Crystal  System  Theory  Remark  Result
Si(100)-(2×1), with one Br on each dimer atom  one impact of a neutral 25 eV Ar atom, incident along the normal, aimed at a point 0.1 Å from the highest atom, which is Br, on a line that passes 0.10 Å from Br 2.1 Å above the top and 0.70 Å from Si at the top, slab at 0 K, depths below the host's highest atom, negative above it  r2SCAN molecular dynamics  one trajectory, not a mean  slab KE at t = 1.2 fs 0.00 eV; slab KE at t = 7.1 fs 0.00 eV; slab KE at t = 13 fs 0.00 eV; slab KE at t = 19.2 fs 0.16 eV; slab KE at t = 26.8 fs 5.68 eV; slab KE at t = 33.9 fs 15.94 eV
bare W(100)  one impact of a neutral 8 eV He atom, incident along the normal, on a line that passes 1.65 Å from W at the top and 1.80 Å from W at the top, slab at 0 K, depths below the host's highest atom, negative above it  r2SCAN molecular dynamics  one trajectory, not a mean  slab KE at t = 0.7 fs 0.00 eV; slab KE at t = 4 fs 0.00 eV; slab KE at t = 7.4 fs 0.00 eV; slab KE at t = 11 fs 0.00 eV; slab KE at t = 15 fs 0.01 eV; slab KE at t = 21.4 fs 0.15 eV
clean Pt(111)  one impact of a neutral 6.8 eV Xe atom, incidence angle 45° from the surface normal, impact parameters 1.61 and 1.20 Å to two top-layer Pt atoms, slab at 0 K, depth measured from the topmost host atom, positive inward  r2SCAN molecular dynamics  one trajectory, not a mean  slab KE at t = 408.6 fs 0.98 eV
fluorinated monoclinic HfO2(-111) surface with 18.3 F atoms per nm²  one impact of a neutral 5 eV F atom, normally incident, aimed 1.14 Å from F at height 1.0 Å and 1.30 Å from Hf at depth 0.5 Å, substrate temperature 0 K, depths relative to the highest substrate atom, negative above it  r2SCAN molecular dynamics  the total energy wasn't well conserved; one trajectory, not a mean  slab KE at t = 1.3 fs 0.00 eV; slab KE at t = 10.1 fs 0.00 eV; slab KE at t = 18.9 fs 0.02 eV; slab KE at t = 25.9 fs 0.53 eV; slab KE at t = 29.1 fs 1.04 eV; slab KE at t = 40.8 fs 1.21 eV